Formula  Case  Theory  Remark  Passivation reaction energy (negative if exothermic) exchanging atoms with O2 molecules and grey As (Fermi level at mid-gap of In0.5Ga0.5As) [eV]
an As dangling bond (backed by two Ga and one In) with O in place of the As near the interface of Al2O3 on In0.5Ga0.5As(110)  1.0 Å into the In0.5Ga0.5As from interface 2, the lower (110) face of In0.5Ga0.5As against Al2O3  HISS  one site in one model; the defect moves or rebonds away from this site; not checked against measurements  -1.81